trigonal Sc2VON2 (space group P3m1, No. 156) was studied in DFT (r2SCAN) (remark: the magnetic order is undecided), where its total magnetic moment per atom equals 0.00 μB/atom.